Computed values

| compound | space group | system | method | remark | result |
|---|---|---|---|---|---|
| Ti5Sn3 | P63/mcm | La on the Ti site (La_Ti) (15-fold site), substituted fraction x = 1/20 | LDA | - | density of states within about 0.4 eV of the Fermi level 0.983 states/eV per atom |
| Ti2InN | P63/mmc | Sn substituting for In, 1 in 8 | r²SCAN-L | - | density of states within about 0.4 eV of the Fermi level 0.548 states/eV per atom |
| PtSTe | C2/m | - | rev-vdW-DF2 | - | density of states within about 0.4 eV of the Fermi level 0.291 states/eV per atom |
| MoAl4 | Cm | Cu on the Mo site (Cu_Mo) (10-fold site), substituted fraction x = 1/6 | r²SCAN | - | density of states within about 0.4 eV of the Fermi level 0.304 states/eV per atom |
| Zr4PtAg | P4/mmm | Ni on the Pt site (Ni_Pt), substituted fraction x = 1/4 | r²SCAN | - | density of states within about 0.4 eV of the Fermi level 0.602 states/eV per atom |
| antiperovskite MgCo3C | - | Cu on the Mg site (Cu_Mg), Cu doping level: 12.5% | PBEsol | - | density of states within about 0.4 eV of the Fermi level 0.982 states/eV per atom; spin polarisation near the Fermi level -30.92 %; net spin moment of the cell 9.068 μB; largest spin moment on one atom 0.446 μB |
| Ta7Mo | P2/m | - | HSEsol | - | density of states within about 0.4 eV of the Fermi level 0.914 states/eV per atom |
| Ti4PdS8 | C2/m | neutral interstitial Pd (Pd_i), supercell of 26 atoms | BEEF-vdW | - | density of states within about 0.4 eV of the Fermi level 0.414 states/eV per atom |
| PdAl6Ge2 | P31m | - | MN15-L | - | density of states within about 0.4 eV of the Fermi level 0.305 states/eV per atom |
| Mg3Zn2Sn | P4/mmm | - | BLYP | doubtful | density of states within about 0.4 eV of the Fermi level 0.335 states/eV per atom |
| TiNb7Al4C4 | P3m1 | Mo on the Nb site (Mo_Nb) (site 3 of 7), Mo doping level: 14.3% | WC+SOC | - | density of states within about 0.4 eV of the Fermi level 0.402 states/eV per atom |
| Ca2Cu4Si3P | P4mm | Se substituting for P, 1 in 4 | TM | - | density of states within about 0.4 eV of the Fermi level 0.256 states/eV per atom |
| SrNi4In2 | I4/mcm | Pb on the In site (Pb_In), substituted fraction x = 1/8 | HSE06 | - | density of states within about 0.4 eV of the Fermi level 0.547 states/eV per atom |
| cubic Laves phase LaFe2 | - | neutral La-on-Fe antisite defect (La_Fe), supercell of 24 atoms | HSE06 | - | density of states within about 0.4 eV of the Fermi level 0.630 states/eV per atom; spin polarisation near the Fermi level -24.79 %; net spin moment of the cell 35.19 μB; largest spin moment on one atom 3.048 μB |
| ordered Hf0.5Ti0.5As0.5P0.5 | P-6m2 | Sc on the Hf site (Sc_Hf), substituted fraction x = 1/8 | SG4 | - | density of states within about 0.4 eV of the Fermi level 0.366 states/eV per atom |
| TaMoSe3Te | Cm | - | MS-B86bl | - | density of states within about 0.4 eV of the Fermi level 0.354 states/eV per atom |
| Mg5PdIn | P4/mmm | Hg substituting for In, 1 in 4 | PBEsol | - | density of states within about 0.4 eV of the Fermi level 0.365 states/eV per atom |
| ZrCoC | P-62m | - | r²SCAN | - | density of states within about 0.4 eV of the Fermi level 0.344 states/eV per atom; spin polarisation near the Fermi level -32.46 %; largest spin moment on one atom 1.229 μB |
| RuPdGa2 | Fm-3m | Fe on the Ru site (Fe_Ru), substituted fraction x = 1/8 | PBEsol | - | density of states within about 0.4 eV of the Fermi level 0.445 states/eV per atom; spin polarisation near the Fermi level 4.06 %; net spin moment of the cell 1.082 μB; largest spin moment on one atom 1.420 μB |
| Nb3Au | Pm-3n | Lu substituting for Nb, 1 in 24 | r²SCAN | - | density of states within about 0.4 eV of the Fermi level 1.069 states/eV per atom |
| Sn5Te6 | C2/m | - | WC | - | density of states within about 0.4 eV of the Fermi level 0.507 states/eV per atom |
| rocksalt hafnium(III) nitride | Fm-3m | Cd on the Hf site (Cd_Hf), Cd doping level: 12.5% | WC | - | density of states within about 0.4 eV of the Fermi level 0.284 states/eV per atom |
| Pt5Se3S | P1 | - | HSE06 | - | density of states within about 0.4 eV of the Fermi level 0.243 states/eV per atom |
| Sc3HfSn2C2 | P3m1 | neutral Sc vacancy defect (Vac_Sc) (site 3 of 3), supercell of 32 atoms | optB88-vdW | - | density of states within about 0.4 eV of the Fermi level 0.374 states/eV per atom |